crystal; space group; case; theory; remark; result
non-crystalline SiO₂ with 4.1 surface OH groups per square nanometer; -; "MoO2Cl2 adsorbed on a full inhibitor layer of 1,2,4-triazole (bound by triazole + OH* → C2H2N3* + H2O; 3.4 per nm²), less one molecule per cell,, 1.45 nm² periodic slab model"; rev-vdW-DF2//r2SCAN+rVV10; "not checked against measurements; one patch of a glass that a learned potential made; the slab has a lower form"; molecular ΔE_ads (negative for binding) -0.92 eV
gaseous InMe2(acac); -; name: (acetylacetonato)dimethylindium; binary-encounter-Bethe (BEB) theory on Hartree-Fock orbitals with an ωB97M-V threshold; not checked against measurements; "electron collisional ionisation rate coefficient in a Maxwellian plasma with kT_e = 2 eV 5.7e-16 m³/s; electron collisional ionisation rate coefficient in a Maxwellian plasma with kT_e = 3 eV 4.2e-15 m³/s; electron collisional ionisation rate coefficient in a Maxwellian plasma with kT_e = 5 eV 2.7e-14 m³/s; electron collisional ionisation rate coefficient in a Maxwellian plasma with kT_e = 10 eV 1.5e-13 m³/s"
H adsorbed on Si-terminated IrSi(011); -; axes b < a < c, the most weakly bound atom of an adsorbed layer of 10.2 H atoms/nm² (8 per cell), with the others left on the surface, most stable site; rev-vdW-DF2; -; "maximum displacement of a substrate atom due to all H atoms in the supercell 0.33 Å; E_strain of the host lattice (whole cell, due to all H atoms) 0.75 eV"
wurtzite AlN with Ca on 4.17% of the cation sites and V on 2.08% of the cation sites; -; stress-free, one quasi-random Al45Ca2VN48 cell, lowest unconstrained path found for polarization reversal in 48 formula units; HSE06 on r2SCAN+rVV10 geometries; not checked against measurements; ferroelectric switching barrier 81.4 meV per formula unit
CCCHCO* → CHCO* + C2* on Mo(110); -; -; harmonic transition-state theory on optB88-vdW//rev-vdW-DF2; the same calculation in rev-vdW-DF2 missed its lab check on barriers; "log10 of the forward rate coefficient in s⁻¹ at 200 °C 5.0; log10 of the forward rate coefficient in s⁻¹ at 300 °C 6.5; log10 of the forward rate coefficient in s⁻¹ at 400 °C 7.5; log10 kb (s⁻¹ per site, unit coverages) at 300 °C 0.3"
the reaction Ti(CH3CH(CH3)O)4(NH2)* + H* → Ti(CH3CH(CH3)O)3(NH2)* + CH3CH(CH3)OH* on N/Ti-terminated TiN(100); -; -; rev-vdW-DF2; "this method missed its lab check; the saddle is only one stage's, and another may be higher; the barrier may be too low, as DFT didn't follow the whole path; DFT didn't follow the whole path"; transition-state energy relative to the separately adsorbed reactants 1.41 eV
gas-phase dissociative electron attachment e⁻ + SiH2(SiMe3) → SiH2 + SiMe3⁻; -; -; B2GP-PLYP-D3(BJ)//ωB97X-D3(BJ); not checked against measurements; thermochemical onset at 0 K 1.82 eV
substitutional nitrogen impurity (N_O) in amorphous In-Ga-Zn-O of composition In:Ga:Zn = 3:1:1; -; Fermi level at the conduction-band minimum, relative to ½N₂ and ½O₂; HISS; "a learned potential made the glass; not checked against measurements, and a related check on crystals missed"; "formation energy spread (1σ) over sites at charge +1 0.53 eV; formation energy spread (1σ) over sites at charge -1 0.26 eV"
amorphous In-Ga mixed oxide with a molar In-to-Ga ratio of 1:1; -; "In atom (bonded to 5 O; 3.75 Å from the defect) at an O vacancy holding one H (charge +1; as H on metal; the missing O was bonded to 4 In; nearest metals In at 2.2 Å, In at 2.3 Å, In at 2.4 Å, In at 2.5 Å and In at 3.7 Å)"; LAK on r2SCAN geometries; "such values missed their lab check, which had only other elements; a learned potential made the glass"; ¹¹⁵In quadrupolar coupling constant C_Q -155 MHz
near-interface Cu_Ga in an a-Al₂O₃/a-InGaZnO₄ stack; -; a-InGaZnO₄ side of interface 1, d = 1.9 Å; HISS; "one site in one model; an unsure charge correction; the same calculation in HSE06 missed its lab check"; 0/-1 trap level above the valence band edge of amorphous InGaZnO₄ 1.82 eV
the reaction SiHF* → SiF* + H* on Si-terminated tetragonal WSi2(112); -; -; RPBE//rev-vdW-DF2; "not checked against measurements; the surface itself rearranges"; ΔrE for separately adsorbed species -0.16 eV
the gas-phase dissociation MoMe3⁻ → MoMe2⁻ + CH3; -; -; ωB97M-V//ωB97X-D3(BJ); "not checked against measurements; a ground state's spin is unsure"; fragmentation energy at 0 K 2.34 eV
Si(100)-(2×1), with one F on each dimer atom; -; "etch step (*Si)CF3 → *SiF + CF2(g) (CF2 leaving; once the site has reacted with 2 F2; C in place of the reacting Si atom), 1.18 nm² cell"; r2SCAN+rVV10; "this method missed its lab check on barriers; a lower path may exist; may include the relief of strain in an etched pit; other bonds change too; the saddle covers only part of the step"; reverse activation barrier measured from an intermediate state 1.24 eV
gas-phase dissociative ionization e⁻ + AlCl2(NHtBu) → AlCl2⁺ + NHtBu + 2 e⁻; -; -; ωB97M-V//ωB97X-D3(BJ); not checked against measurements; thermochemical onset at 0 K 12.10 eV
amorphous Ga-Zn mixed oxide with a molar Ga-to-Zn ratio of 5:1; -; "O atom (of a hydroxyl; neighbours Ga at 1.96 Å (which has 5 O), Ga at 1.98 Å (5 O); H at 0.969 Å; 0.97 Å from the defect) at interstitial H (charge -1; as a hydroxyl; nearest metals Ga at 2.3 Å, Ga at 2.4 Å, Ga at 2.4 Å, Ga at 2.9 Å and Ga at 3.0 Å)"; r2SCAN ΔSCF; "a learned potential made the glass; metals trap two of the electrons, and in HSE06 such forms are almost never as stable as charge +1; without the cell's charged background, about 0.2 eV higher per unit of positive charge"; core-electron binding energy shift ΔCEBE of O 1s from the O mean in the defect-free film 0.40 eV
a Si vacancy with added 3 H near the interface of SiO2 on Si(001) (model 3); -; 3.4 Å into the Si from interface 1; HSE06; "one site in one model; a nearby site is lower; a lower state of another sort isn't counted; includes a wider rearrangement of the stack; not checked against measurements"; passivation reaction energy referenced to molecular H₂ (EF at Si mid-gap, negative = exothermic) -1.89 eV
fragmentation of gaseous HfCl₃(OAc) into HfCl₃ and OAc⁻ upon electron capture; -; -; r2SCAN-D4//ωB97X-D3(BJ); not checked against measurements; thermochemical onset at 0 K 2.48 eV
single Ag atom on free-standing ML 1H-WS₂ with one empty S column; -; as adsorbed, periodic sheet model with 79 atoms; HSE06+rVV10 on r2SCAN+rVV10 geometries; -; "HOMO energy relative to the vacuum level on the atom's side -4.99 eV; energy of the lowest unoccupied state referenced to the atom-side vacuum level -4.09 eV"
F at the fcc Rh Σ5 (310)[001] symmetric tilt GB; -; solute coverage of one atom per 0.91 nm²; PBEsol; only its sign in r2SCAN was checked against measurements; Rice-Wang change in work of separation per solute atom, solute at its most stable site on either fracture surface (negative if embrittling) -2.83 eV
an O vacancy with added 2 H near the interface of amorphous SiO2 on amorphous InGaZnO4 (model 2); -; 5.7 Å into the amorphous SiO2 from interface 2; HISS; "one site in one model; a metastable level in HSE06; the same calculation in HSE06 missed its lab check"; +2/0 trap level above the valence band edge of amorphous InGaZnO₄ 1.92 eV
beta-gallium oxide; No. 12; arsenic-for-oxygen substitution (AsO), O site, CN = 3 (Ga), d_avg = 1.91 Å, M = 0 μB (q = +3), 1 μB (q = +2), metastable at q = +3; r2SCAN; "it has rearranged away from the named sites; one charge is never the lowest (negative U); the host also self-traps holes; from an extrapolated curve; such barriers missed their lab check, and real ones can be far lower"; Marcus hole-capture barrier, q = +2 0.00 eV
aqueous-phase scission of the indium–arsenic bond in In(OH)₂(H₂O)-AsH₂ (a molecular model for InAs) by HBr; -; explicit solvation by 3 extra waters, 1 molar etchant in preassociated form, bond from metal to entering group formed first; ωB97M-V/SMD//B3LYP-D4; "this method missed its lab check; the metal has fewer neighbors than in many solids, so may react far more easily than its film; the metal may hold too few waters; ωB97M-V's barriers on metals are below measured ones"; "maximum Gibbs energy rise from the reactants or any minimum to a later transition state at 25 °C 102.7 kJ mol⁻¹; log10 of the Eyring rate constant per bond (s⁻¹) at 25 °C and 1 M preassociated etchant -5.2"
perovskite SrHfO3 with 1 Sr for Hf and 1 O vacancy in 8 formula units; -; lowest arrangement found, stress-free, space group P1, pseudocubic axes a ≤ b ≤ c, single domain at 0 K and fixed strain; PBEsol; the same calculation in r2SCAN+rVV10 missed its lab check; "minimum eigenvalue of the total (electronic + ionic) dielectric tensor 26.7; middle eigenvalue of the static dielectric tensor 29.4; largest principal zero-frequency dielectric constant 31.7"
TiN(001)/a-SiO₂/TiN(001) stack with 1.7 extra O atoms per nm²; -; "O atom (bonded to 2 Si at 1.60 to 1.63 Å with an angle of 135°; 3.6 Å into the amorphous SiO2 from the electrode's outer plane) in a stack"; r2SCAN; one small model of the interface; "ground-state Bader charge of O -1.67 e; electron gain on the core-hole atom in bands within about 1 eV of the Fermi level 0.00"
one tin atom on an unsupported, defect-free monolayer of 1T-ZrS₂; -; -; RPBE on r2SCAN+rVV10 geometries; "the same calculation in r2SCAN+rVV10 missed its lab check; may not be converged"; "binding energy at the most stable site, relative to the free atom (positive = bound) 2.09 eV; ETS − E_free atom for penetration through the sheet 1.76 eV"
gaseous SiH(NH2)3; -; name: triaminosilane; ωB97X-D3(BJ); -; zero-point energy 2.405 eV
gas-phase dissociative electron attachment e⁻ + SiF3(NMe2) → SiF2(NMe2) + F⁻; -; -; r2SCAN-D4//ωB97X-D3(BJ); not checked against measurements; thermochemical onset at 0 K 3.50 eV
monoclinic zirconia; No. 14; arsenic-for-zirconium substitution (AsZr); DD-RSH-CAM; -; "nearest-neighbor As-O distance (charge state +1) 1.74 Å; As dopant offset from the lattice site at q = +1 0.24 Å; nearest-neighbor As-O distance (charge state -1) 1.79 Å; As dopant offset from the lattice site at q = -1 0.45 Å"
polar o-phase Hf₀.₅Zr₀.₅O₂ (Pca2_1) doped with Ca on 3.12% of cation sites, with 1.56% of the O sites vacant for charge compensation and a further 1.56% vacant uncompensated; -; stress-free, single Zr₁₆Hf₁₅CaO₆₂ special quasirandom structure, collective polarization reversal through the nonpolar tetragonal intermediate; r2SCAN; not checked against measurements; "ferroelectric switching barrier 50.0 meV per formula unit; energy difference between the reversed and initial states at fixed dopant positions 21.2 meV per formula unit; spontaneous polarization Ps (half the switched charge along c) 47.1 μC/cm2"
amorphous Si3N4 with 4.3 NH2 and 4.3 NH per nm²; -; F atom (bonded to Si of the surface) of reacted hexafluorobutadiene (split into C4F5 (on N) and F (on Si)), coverage 0.86 per nm²; PBEsol ΔSCF on r2SCAN+rVV10 geometries; "its lab check passed, but had no case like this; one small patch, and a learned potential made the glass; the surface is metastable, as it has a lower form; other products may be lower"; F 1s BE (vs. E_vac of the adsorbate-free surface, one-point calibration to experiment) 689.65 eV
SiCl₂ adsorbed on a bare NiSi(010) slab, Pnma convention with the shortest lattice constant along b; -; coverage 0.89 per nm², reacted: split into SiCl (on Ni and Si) and Cl (on Si), 1 Si-Cl bond opened; rev-vdW-DF2; "not checked against measurements; the thin slab distorts; the surface is metastable, as it has a lower form; other products may be lower"; reactive adsorption energy from the gas (negative if exothermic) -3.08 eV
SrAu₂Ge₂; No. 139; structure optimized with r2SCAN; PBEsol + Boltzmann transport with a constant mean free path; not checked against measurements; "transverse orbital magnetoresistance Δρ/ρ at Bλ = 100 T nm (averaged over three axes) 1.1 %; transverse orbital magnetoresistance Δρ/ρ at Bλ = 1000 T nm (averaged over three axes) 28 %; orbital magnetoresistance with field parallel to current (average of three axes, B times mean free path = 100 T nm) 0.26 %; orbital magnetoresistance with field parallel to current (average of three axes, B times mean free path = 1000 T nm) 7.6 %"